Simulation summary

DFT-HSE06 gives the (101) surface plane of Al₂CuNi₃ (P4/mmm) (8.2 Å thick film) a DOS within ~0.2 eV of E_F of 0.317 states/eV per atom.